DFT results

At the HSE06 on r²SCAN geometries level, an O atom (bonded to 2 In and 1 Zn at 1.98 to 2.12 Å) in low-density amorphous structure of InGaZnO4 at 4.75 grams per cubic centimetre (defect-free quenched configuration #3) (remark: such values missed their lab check; a learned potential made the glass) shows an electric quadrupole coupling constant C_Q of the O-17 nucleus of -3.32 MHz.